Computed values

Formula & Case & Method & Remark & Reaction enthalpy at 298 K [eV] \\
\hline
reaction Rh(C2H4)2Cp(g) + 18 HCOOH(g) → Rh(s) + 27 CO(g) + 31/2 H2(g) + 9 H2O(g) & - & ωB97M-V with measured sublimation enthalpies & this method missed its lab check & 15.88 \\
reaction MoHCp(CO)3(g) + 5 HCOOH(g) → Mo(s) + 13 CO(g) + 8 H2(g) & - & ωB97M-V with measured sublimation enthalpies & this method missed its lab check & 8.29 \\
reaction NbBr5(g) + 7 SiH4(g) → NbSi2(s) + 5 SiH3Br(g) + 13/2 H2(g) & - & CCSD(T) with measured sublimation enthalpies and rev-vdW-DF2's formation energy of the solid & - & -3.19 \\
reaction Ru(CH2CHCHCH2)(PhEt)(g) + 2 (CH3)3CNH2(g) → Ru(s) + 9 C2H4(g) + 2 HCN(g) & PhEt: ethylbenzene & CCSD(T) with measured sublimation enthalpies & - & 8.04 \\
reaction 3 Rh(C2H4)2Cp(g) + 4 SiH4(g) → Rh3Si4(s) + 3 CpH(g) + 6 C2H4(g) + 13/2 H2(g) & - & ωB97M-V with measured sublimation enthalpies and rev-vdW-DF2's formation energy of the solid & this method missed its lab check & -6.28 \\
the reaction Ir(acac)3(g) + 9 (CH3)2NNH2(g) → Ir(s) + 9 CH3NCH2(g) + 9 HCN(g) + 6 CO(g) + 39/2 H2(g) & acac: acetylacetonate & ωB97M-V with measured sublimation enthalpies & this method missed its lab check & 18.46 \\
reaction Cu(hfac)(vtms)(g) + 3 [Al(CH3)2Cl]2(g) → CuAl2(s) + Al(hfac)(CH3)2(g) + 3 Al(CH3)Cl2(g) + vtms(g) + 7/3 CH3CCH(g) + 35/6 H2(g) & hfac: hexafluoroacetylacetonate, vtms: vinyltrimethylsilane, SiC5H12 & ωB97M(2) with measured sublimation enthalpies and rev-vdW-DF2's formation energy of the solid & the same calculation in ωB97M-V missed its lab check & 8.54 \\
the reaction Co(iPr-amd)2(g) + 2 SiH3N(CH3)2(g) → CoSi2(s) + 2 HN(CH3)2(g) + 2 CH3CCH(g) + 4 CH3CN(g) + C2H4(g) + 7 H2(g) & iPr-amd: N,N'-diisopropylacetamidinate & ωB97M(2) with measured sublimation enthalpies and rev-vdW-DF2's formation energy of the solid & the same calculation in ωB97M-V missed its lab check & 8.09 \\